Calculated properties

NiCu6 in C2/m, +1.5% uniaxial strain along [010]
functional: HSE12
calculated energy gap: 0.00 eV

Y2S3 in Fddd, +1% biaxial strain in the (001) plane
functional: mBJ
calculated smallest valence-to-conduction band gap at the same k-point: 2.769 eV
experimental value: unstrained Y2S3 (monoclinic, P21/m): band gap = 2.58 eV